In3Ag5O4 in C2/m (at 4 GPa) was studied in PBE, where its longest distance from In to its first shell of neighbours equals 2.342 Å and its change in volume equals -7.908 %.
thortveitite-type In$_{2}$Ge$_{2}$O$_{7}$ (ε_[010] = +1%, uniaxial) was studied in PBEsol, where its longest distance from In to its first shell of neighbours equals 2.211 Å and its mean transverse strain equals -0.344 %.
orthorhombic In$_{2}$GaBi$_{3}$ in C222, #21 was studied in PBEsol, where its longest distance from In to its first shell of neighbours equals 3.818 Å.
Within PBE, monoclinic ordered Sc$_{0.875}$In$_{0.125}$N in C2/m, #12 ((010) biaxial strain, ε = -0.5%) is found to have a longest distance from In to its first shell of neighbours of 2.324 Å and a strain normal to the (010) plane of 0.248 %.